First-principles data

BaSb2B4O12 (C2/c); r²SCAN; centre wavenumber of the strongest Raman band: 416 1/cm; percentage of the total Raman spectral area in the strongest line: 17; scattering efficiency of the strongest Raman line: 54 ×10⁻⁹ per cm per sr; combined scattering efficiency of all Raman-active modes: 320 ×10⁻⁹ per cm per sr; average electronic contribution to the dielectric constant: 3.06